Simulation summary

hexagonal TaN (tantalum(III) nitride) (space group P-6m2), decohesion at a (10-10) layer of vanadium atoms substituting for tantalum, WC-type, V at 2.95 atoms/nm² (1 per 4 primitive cells of the plane), neutral cell, cleavage between planes 1.70 Å apart, N outermost on one fracture face and Ta on the other; r2SCAN+rVV10 on r2SCAN geometries (remark: not checked against measurements; r2SCAN probably overstates the clean faces' magnetism); rigid ΔW_sep per V atom (doped minus pure crystal): -0.90 eV; rigid-block cohesive strength estimated at the separation of maximum traction in r2SCAN: 60.9 GPa; relative change in peak traction compared with the pure crystal, estimated at the r2SCAN peak opening: -6.2 %